AgPdMg$_2$ (space group P4/mmm, tetragonal), lithium substituting for silver, on 1 of 8 sublattice sites | vdW-DF2 | N(E) within ~0.4 eV of E$_F$ 0.346 states/eV per atom
NbNiSi (space group F-43m), Fe substituting for Ni, 1 in 8 | r2SCAN (remark: doubtful) | N(E) within ~0.4 eV of E$_F$ 0.667 states/eV per atom